Q: What does r²SCAN molecular dynamics give for one impact of a neutral 50 eV Ar atom on Si(111)–CH3 (impinging along the normal, aimed 0.1 Å from the highest Si, with the line 0.96 Å from an H atom 2.3 Å over the top and 0.99 Å from an H atom 2.3 Å over the top, surface at 0 K) (remark: one trajectory, not a mean)?
A: The greatest recoil energy of any of the slab's H atoms is 2.92 eV.